{"formula": "HfZn2 contact on ZnO(10-10)", "xc": "r2SCAN with HSE06 band edges", "remark": "this method failed its lab check", "n-SBH [eV]": -0.41, "p-SBH [eV]": 2.91}